Computed values

We ran PBEsol on trigonal SnPdNiAu [P3m1] ((11$\bar{2}$0) biaxial strain, ε = -3%) and found that its average in-plane stress (σ$_{xx}$ + σ$_{yy}$)/2 (tensile > 0) is -3.499 GPa. We ran PET-MAD-S 1.6 (machine-learned potential) on trigonal InTe$_{2}$ [P$\bar{3}$m1] ((001) biaxial strain, ε = -1%) and found that its average in-plane stress (σ$_{xx}$ + σ$_{yy}$)/2 (tensile > 0) is -0.689 GPa. We ran PBEsol on tetragonal Pb$_{4}$C$_{3}$Ge [P$\bar{4}$m2] ((001) biaxial strain, ε = +1.5%) and found that its average in-plane stress (σ$_{xx}$ + σ$_{yy}$)/2 (tensile > 0) is 1.423 GPa. We ran PBEsol on monoclinic Ge$_{2}$HfN$_{4}$ [Pm] ((010) in-plane biaxial strain of +4.5%, no out-of-plane cell relaxation) and found that its average in-plane stress (σ$_{xx}$ + σ$_{yy}$)/2 (tensile > 0) is 14.09 GPa.